r²SCAN run on tetragonal ZrPbF8 (space group I-4m2) finished: mean discharge potential against lithium with a lower cut-off of 1.5 V = 3.87 V, lithium storage capacity with a lower cutoff voltage of 1.5 V = 238 mAh/g, ΔV/V (Li half-cell, discharged to 1.5 V) = 26 %
r²SCAN run on TaCo6Zn (space group Fm-3m), (331) surface finished: surface energy γ = 2.43 J m-2
r²SCAN run on orthorhombic Cu3Co2Y (space group Pmma) finished: formation energy = -0.01 eV atom⁻¹
r²SCAN run on tetragonal ZnCoZr3 (space group P4mm) finished: formation energy = -0.24 eV atom⁻¹
r²SCAN run on tetragonal Fe7Ge (space group I4/mmm) finished: formation energy = 0.01 eV atom⁻¹
r2SCAN+rVV10 run on Ga2SnO3 (space group P21) finished: formation energy = -1.74 eV atom⁻¹
r2SCAN+rVV10 run on tetragonal AgAs3 (space group I-42d) finished: rigidity modulus = 20 GPa, Young's modulus of elasticity = 54 GPa
r²SCAN run on orthorhombic NbY2O5 (space group P212121) finished: theoretical density = 5.41 g/cc, decomposition energy (negative if stable) = 92 meV atom⁻¹, cohesive energy of the solid = 7.05 eV atom⁻¹
GGA-PBEsol run on Ca2LuBe2Si3 (space group Cmcm) finished: net magnetization = 0.00 Bohr magnetons per atom
r²SCAN run on SrMoC (space group P-3m1) finished: maximum atomic magnetic moment μ_max = 0.79 μ_B, magnetization = 0.00 T, magnitude of the spin polarization at the Fermi level = 0.00 %, energetic preference for ferromagnetism over the lowest-lying alternative ordering = -9 meV per magnetic atom
diffusion Monte Carlo on cohesion (with LDA's fixed nodes) run on cubic cesium silicofluoride (space group Fm-3m) finished: DMC atomization energy per atom = 4.71 eV atom⁻¹
r2SCAN+rVV10 run on orthorhombic SnZnSe2 (space group Pmn21) finished: net magnetization = 0.00 Bohr magnetons per atom
r2SCAN+rVV10 run on Sc3Zr5Si3P5S32Cl2 (space group P1) finished: rigidity modulus = 11 GPa, Young's modulus of elasticity = 27 GPa
r2SCAN+U run on orthorhombic TaScFeO5 (space group Pbca) finished: maximum atomic magnetic moment μ_max = 3.40 μ_B, magnetization = 0.00 T, energetic preference for ferromagnetism over the lowest-lying alternative ordering = -11 meV per magnetic atom
r²SCAN run on tetragonal Co2GeS4 (space group I-42m) finished: compression modulus = 46 GPa
HSE run on orthorhombic Ca2Si (space group Pnma) finished: theoretical direct gap Eg^dir = 0.71 eV; vs experiment: band gap 0.9 eV (298 K)